Simulation summary

r2SCAN on HSE06 geometries run on m-hafnium(IV) oxide, missing oxygen atom (v_{O}), charge -1, spin 1/2, on the O site with 4 Hf at a mean 2.20 Å, about C1 symmetry, nucleus: Hf with 7 O at 2.04 to 2.26 Å, 5.75 Å from the atom with the most spin (remark: hardly checked against measurements for such a metal; the orbital term is left out, and may be large; the isotropic part lacks core polarization) finished: ¹⁷⁷Hf Fermi contact hyperfine interaction = 18.5 MHz, ¹⁷⁷Hf dipolar HFC A_dip (A∥ = A_iso + 2A_dip) = -0.50 MHz